When Cs6OTe2 [No. 164] is calculated with DD-RSH-CAM, the calculated band gap is 3.44 eV.

We ran GGA-PBEsol on ordered MgS0.25Se0.75 [No. 221] (ε_[110] = -1.6%, uniaxial) and found that its mean atomic volume is 19.3 A^3/atom.

When Cd2SO [Pmc21] is calculated with PET-MAD-S 1.6 (machine-learned potential), the κ_l,avg (300 K) is 3.462 W/m-K and the orientation-averaged phonon thermal conductivity at room temperature for isotopically pure material is 3.520 W/m-K.

When ordered Hf2Te0.5S0.5 [No. 38] is calculated with SG4, the density of states within about 0.4 eV of the Fermi energy is 0.431 states/eV per atom.

When Cd2MgSe5Sn2 [No. 160] is calculated with GGA-PBEsol, the formation enthalpy is -0.61 eV per atom.

We ran WC on ordered Hf0.5Zr0.5SiO4 [No. 82] (-2.4% isotropic strain within the (001) plane) and found that its calculated band gap is 4.33 eV.

We ran GGA-PBEsol on C4NbVW2 [No. 35] and found that its mean atomic volume is 10.3 A^3/atom.

We ran MACE-MPA-0 (machine-learned potential) on GaLi2O4Sc [No. 10] and found that its mean atomic volume is 9.8 A^3/atom.

We ran GGA-PBEsol on Be2ZnSe3 [Cc] and found that its static dielectric constant κ is 8.7.

When 3R-TaSe2 [R3m] (at 4 GPa) is calculated with rev-vdW-DF2, the density of states within about 0.2 eV of the Fermi energy is 0.790 states/eV per atom and the ⟨v_F⟩ is 2.853 10⁵ m/s.

We ran r2SCAN+D3(BJ) on K4O6SSe [No. 156] (-1% isotropic strain within the (0001) plane) and found that its ΔE vs. the undeformed cell is 0.764 meV per atom and its average in-plane stress (tensile positive) is -0.686 GPa.

We ran HSE on AsCaCu [No. 194] and found that its calculated band gap is 0.64 eV.

We ran HLE16 on AlCsH6NaRb [No. 216] and found that its direction-averaged optical dielectric constant is 2.897, its orientationally averaged refractive index in the long-wavelength limit is 1.702 and its extraordinary minus ordinary refractive index is 0.000.

When GeO8Sb2Sr [No. 12] is calculated with r²SCAN (remark: doubtful), the hole eff. mass (directional harmonic avg.) is 2.312 m0.

When Ba2O4Sc [No. 139] is calculated with HSE, the mean atomic volume is 16.4 A^3/atom.

We ran GGA-PBEsol on F8LaLi5 [No. 119] and found that its mean atomic volume is 10.9 A^3/atom.

When As5GaIn6P2 [No. 160] is calculated with HSE, the calculated min. direct gap is 0.389 eV.

When NbCo2Ti [Fm-3m] is calculated with GGA-PBEsol, the density of states within about 0.2 eV of the Fermi energy is 1.164 states/eV per atom, the ⟨v_F⟩ is 2.513 10⁵ m/s, the spin polarization near the Fermi level is 24.80 %, the arithmetic mean of the Voigt and Reuss shear moduli is 40.31 GPa, the VRH-averaged elastic modulus E is 113.0 GPa and the C11 is 223.7 GPa.

When MoS3TeTi [No. 156] (pressure: 4 GPa) is calculated with r2SCAN+D3(BJ), the lowest zone-center optical phonon frequency (negative if imaginary) is 36.63 1/cm.

We ran GGA-PBEsol on Au2In2Sb [No. 164] (ε_[11-20] = -4.5%, uniaxial) and found that its density of states within about 0.2 eV of the Fermi energy is 0.391 states/eV per atom.

We ran GGA-PBEsol on B4GaMo [No. 71] and found that its lowest zone-center optical phonon frequency (negative if imaginary) is 49.97 1/cm, its total EPC strength λ is 0.888 and its conduction-electron mean free path at room temperature is 3.373 nm.

When Hf2N [No. 164] is calculated with HSE, the density of states within about 0.2 eV of the Fermi energy is 0.519 states/eV per atom and the ⟨v_F⟩ is 4.123 10⁵ m/s.

When BiNi6V [No. 123] (-1% isotropic strain within the (001) plane) is calculated with HSE, the lowest zone-center optical phonon frequency (negative if imaginary) is 43.38 1/cm.

When ordered YIn0.5Al0.5N2 [No. 156] is calculated with rSCAN (remark: doubtful: it includes the strain energy of another functional's geometry), the formation enthalpy is -1.14 eV per atom.